Calculated properties

Formula  Space group  System  Method  Surface energy [J/m2]
La4GeN2  Cmcm  (021) surface  DFT (r2SCAN)  0.78